crystal & symmetry & system & method & E$_{f}$ [eV] \\
\hline
Sr$_{2}$CoZnO$_{2}$Se$_{2}$ & Cm & neutral interstitial O, 32-atom cell, from the pure elements & r2SCAN & -0.57 \\